Computed values

Calculations on an O atom (neighbours In at 2.16 Å (which has 6 O), Zn at 2.21 Å (5 O), In at 2.24 Å (4 O), In at 2.25 Å (6 O); 3.24 Å from the defect) at an O vacancy holding one H (charge 0; as H on metal; the missing O was bonded to 1 In, 1 Ga and 1 Zn; nearest metals Ga at 1.7 Å, Zn at 2.2 Å, In at 2.6 Å, Zn at 3.1 Å and Zn at 3.5 Å) in a-InGaZnO4 (low density, 5.53 g/cc) with r2SCAN (remark: a learned potential made the glass; this form is never the stable one in HSE06) yield a net s spin on the atom (in its PAW sphere) of 0.006 electrons and a net p spin on the atom (in its PAW sphere) of 0.060 electrons.